formula; space group; system; method; result
In4GaP5; I-4; -; r2SCAN+D3(BJ)-ATM; hole mass (harmonic mean over directions) 0.182 m_e
CuBC4N4; P-43m; Pb_{Cu} center, 1 in 4; r²SCAN; "net spin moment of the cell 1 μB; largest spin moment on one atom 0.188 μB"